compound  symmetry  functional  result
monoclinic GdMoO4Cl  C2/m  r2SCAN  average Bader charge of Gd 2.25 e; average Bader charge of Mo 2.77 e; average Bader charge of O -1.07 e; average Bader charge of Cl -0.73 e
monoclinic V3FeAs4  Pm  r2SCAN  average Bader charge of V 1.13 e; average Bader charge of Fe 0.58 e; average Bader charge of As -0.99 e
tetragonal AgRh2F11  I4/mcm  r2SCAN  average Bader charge of Ag 1.08 e; average Bader charge of Rh 2.24 e; average Bader charge of F -0.51 e
triclinic OsBrCl4  P-1  r2SCAN+rVV10  average Bader charge of Os 1.57 e; average Bader charge of Br -0.13 e; average Bader charge of Cl -0.36 e
orthorhombic LiAg5Br2Cl4  Amm2  r2SCAN+rVV10  average Bader charge of Li 0.90 e; average Bader charge of Ag 0.55 e; average Bader charge of Br -0.49 e; average Bader charge of Cl -0.66 e
tetragonal MnAg3Zn12  P4/mmm  r2SCAN  average Bader charge of Mn 0.43 e; average Bader charge of Ag -0.37 e; average Bader charge of Zn 0.06 e
tetragonal Mg4Pd4Pt5  I4/m  r2SCAN  average Bader charge of Mg 1.62 e; average Bader charge of Pd -0.48 e; average Bader charge of Pt -0.91 e
Ba6Bi4O  P4/mnc  r2SCAN+rVV10  average Bader charge of Ba 1.25 e; average Bader charge of Bi -1.53 e; average Bader charge of O -1.43 e
cubic SrNiZn3  Pm-3m  r2SCAN  average Bader charge of Sr 1.36 e; average Bader charge of Ni -0.73 e; average Bader charge of Zn -0.21 e
VWPd6  P-6m2  r2SCAN  average Bader charge of V 1.29 e; average Bader charge of W 1.10 e; average Bader charge of Pd -0.40 e
tetragonal Ba2Pt4InSb3  P-4m2  r2SCAN  average Bader charge of Ba 1.31 e; average Bader charge of Pt -1.03 e; average Bader charge of In 0.58 e; average Bader charge of Sb 0.30 e
orthorhombic Ca4PdAg3  Pmm2  r2SCAN  average Bader charge of Ca 1.35 e; average Bader charge of Pd -1.56 e; average Bader charge of Ag -1.28 e
tetragonal NbPd9Cu2  P4/mmm  r2SCAN  average Bader charge of Nb 1.56 e; average Bader charge of Pd -0.24 e; average Bader charge of Cu 0.29 e
hexagonal barium monoxide  P63/m  r2SCAN+rVV10  average Bader charge of Ba 1.47 e; average Bader charge of O -1.47 e
monoclinic Sr2InGe  P21/m  r2SCAN  average Bader charge of Sr 1.33 e; average Bader charge of In -1.05 e; average Bader charge of Ge -1.61 e
monoclinic Mn5(SO3)2(SO4)(OH)4·2H2O  P21/m  r2SCAN+U  average Bader charge of Mn 1.59 e; average Bader charge of H 0.62 e; average Bader charge of S 3.10 e; average Bader charge of O -1.39 e
rhombohedral Sr3LaRh8  R3m  r2SCAN  average Bader charge of Sr 1.28 e; average Bader charge of La 1.44 e; average Bader charge of Rh -0.66 e
orthorhombic NaHoGeO4  Pnma  r2SCAN  average Bader charge of Na 0.88 e; average Bader charge of Ho 2.25 e; average Bader charge of Ge 2.41 e; average Bader charge of O -1.39 e
rhombohedral La2YCu2Ga2  R-3m  r2SCAN  average Bader charge of La 0.81 e; average Bader charge of Y 1.66 e; average Bader charge of Cu -0.76 e; average Bader charge of Ga -0.89 e
monoclinic BaCaTiO4  P21/m  r2SCAN  average Bader charge of Ba 1.60 e; average Bader charge of Ca 1.58 e; average Bader charge of Ti 2.14 e; average Bader charge of O -1.33 e
orthorhombic TaNb2O7F  Cmmm  r2SCAN  average Bader charge of Ta 3.11 e; average Bader charge of Nb 2.95 e; average Bader charge of O -1.18 e; average Bader charge of F -0.74 e
monoclinic IrCu5  C2/m  r2SCAN  average Bader charge of Ir -0.51 e; average Bader charge of Cu 0.10 e
tetragonal RhPt12Sb3  P4/mmm  r2SCAN  average Bader charge of Rh 0.23 e; average Bader charge of Pt -0.28 e; average Bader charge of Sb 1.04 e
triclinic Cu13As2  P-1  r2SCAN  average Bader charge of Cu 0.06 e; average Bader charge of As -0.39 e
cubic ScAuGe  F-43m  r2SCAN  average Bader charge of Sc 1.67 e; average Bader charge of Au -1.41 e; average Bader charge of Ge -0.25 e
NdPtIn  P-62m  r2SCAN  average Bader charge of Nd 1.55 e; average Bader charge of Pt -1.66 e; average Bader charge of In 0.11 e
Cs2NaTbCl6  Fm-3m  r2SCAN+rVV10  average Bader charge of Cs 0.88 e; average Bader charge of Na 0.88 e; average Bader charge of Tb 2.11 e; average Bader charge of Cl -0.79 e
tetragonal Zr2InSb3  P-4m2  r2SCAN  average Bader charge of Zr 1.43 e; average Bader charge of In -0.15 e; average Bader charge of Sb -0.90 e
IrAsTe4  P2/m  r2SCAN+rVV10  average Bader charge of Ir -0.38 e; average Bader charge of As 0.07 e; average Bader charge of Te 0.08 e
monoclinic Li3Sc2AlS6  C2/m  r2SCAN  average Bader charge of Li 0.91 e; average Bader charge of Sc 1.88 e; average Bader charge of Al 2.37 e; average Bader charge of S -1.47 e
tetragonal Y7Ni16  I-42m  r2SCAN  average Bader charge of Y 1.57 e; average Bader charge of Ni -0.69 e
orthorhombic MgIn14Sn  Amm2  r2SCAN  average Bader charge of Mg 1.40 e; average Bader charge of In -0.07 e; average Bader charge of Sn -0.47 e